Calculated properties

Within PBEsol on HSE06 geometries, a Ca dopant on a Ga site in wurtzite gallium mononitride in P63mc (charge +1, spin 1, about Cs symmetry, nucleus: Ga with 4 N at 1.92 to 1.96 Å, 1.96 Å from the atom with the most spin, mean of 4 alike) (remark: the isotropic part lacks core polarization) is found to have a Fermi contact term for ⁶⁹Ga of -28.7 MHz and a ⁶⁹Ga anisotropic hyperfine parameter b (A∥ = a + 2b) of 1.11 MHz. The complex formed by a Be dopant on a Ga site and a Ga vacancy in beta-gallia (charge -1, spin 1/2, on the Ga site with 4 O at a mean 1.84 Å and the Ga site with 6 O at a mean 2.00 Å, about C1 symmetry, nucleus: Ga with 6 O at 1.89 to 2.20 Å, 2.2 Å from the atom with the most spin) was studied in HSE06 (remark: this charge is never the stable one; the ground state is unsure; the isotropic part lacks core polarization), where its Fermi contact term for ⁶⁹Ga equals -18.5 MHz and its ⁶⁹Ga anisotropic hyperfine parameter b (A∥ = a + 2b) equals 1.29 MHz. A Tc dopant on a Ga site in zincblende gallium monophosphide (charge -1, spin 1/2, about C3v symmetry, nucleus: Ga with 4 P at 2.34 to 2.37 Å, 3.93 Å from the atom with the most spin, mean of 3 alike) was studied in r2SCAN on HSE06 geometries (remark: the isotropic part lacks core polarization; in a test radical the isotropic part was over 25% off the all-electron value), where its Fermi contact term for ⁶⁹Ga equals 258 MHz and its ⁶⁹Ga anisotropic hyperfine parameter b (A∥ = a + 2b) equals 7.50 MHz. The complex formed by an As-on-Ga antisite defect and an O dopant on an As site in zincblende gallium monoarsenide in F-43m (charge 0, spin 1/2, about C3v symmetry, nucleus: Ga with 1 O at 1.98 Å and 3 As at 2.45 to 2.51 Å, 3.82 Å from the atom with the most spin, mean of 3 alike) was studied in PBEsol on HSE06 geometries (remark: this charge is never the stable one; the cell is far too small for this state; the isotropic part lacks core polarization), where its Fermi contact term for ⁶⁹Ga equals 341 MHz and its ⁶⁹Ga anisotropic hyperfine parameter b (A∥ = a + 2b) equals 5.29 MHz.